{"compound": "SrIn2SnO6", "space_group": "R-3, #148", "method": "MACE-MPA-0+D3(BJ) (machine-learned potential)", "shear modulus (Hill average) [GPa]": 45.76, "Young's modulus (Hill average) [GPa]": 117.5, "elastic constant C11 [GPa]": 212.1, "elastic constant C12 [GPa]": 84.43, "elastic constant C13 [GPa]": 39.18, "elastic constant C33 [GPa]": 117.1}